{"formula": "vacant O site in amorphous InGaZnO₄ (3 K/ps quench)", "case": "EF at CBM, ½O₂ as reference state, 168-atom structure no. 1", "xc": "HISS", "remark": "a learned potential made the glass; not checked against measurements; corrected for the glass's own relaxation", "formation energy at the most stable site (charge +2) [eV]": 3.50}